Simulation summary

Calculations on Mo(CH2CHCHCH2)3* → Mo(CH2CHCHCH2)2(CH2CHCHCH)* + H* on Mo(110) precovered with 9.1 NH/nm² (1.75 nm² cell) with harmonic transition-state theory on RPBE//rev-vdW-DF2 (remark: the layer has a lower arrangement that the search missed; the barrier may be too low, as DFT didn't follow the whole path; any barrier to entering the layer is left out; may be too fast, as any rise to the separated fragments isn't counted) yield a log10 of the reactive sticking coefficient at 300 °C, neglecting site blocking by the layer of -19.7. Calculations on the reaction CH3OH* → CH3O* + H* on Ru(10-15) precovered with 2.4 Me-amd per nm² (1.69 nm² cell, Me-amd: N,N'-dimethylacetamidinate) with harmonic transition-state theory on optB88-vdW//rev-vdW-DF2 (remark: the same calculation in rev-vdW-DF2 missed its lab check on clean surfaces' barriers; any barrier to entering the layer is left out) yield a log10 of the reactive sticking coefficient at 300 °C, neglecting site blocking by the layer of -1.4. With harmonic transition-state theory on RPBE//rev-vdW-DF2, we obtain for the reaction Rh(EtCp)(cod)* → Rh(cod)* + (EtCp)* on Rh(211) precovered with 7.3 CO per nm² (1.78 nm² cell, cod: 1,5-cyclooctadiene) (remark: may be too fast, as any rise to the separated fragments isn't counted) a log10 of the reactive sticking coefficient at 300 °C, neglecting site blocking by the layer of -35.3. Calculations on the reaction HCOOH* → HCO* + OH* on Ir(111) precovered with 2.5 Me-amd per nm² (1.61 nm² cell, Me-amd: N,N'-dimethylacetamidinate) with harmonic transition-state theory on rev-vdW-DF2 (remark: this method missed its lab check on clean surfaces' barriers; any barrier to entering the layer is left out) yield a log10 of the reactive sticking coefficient at 300 °C, neglecting site blocking by the layer of -1.3.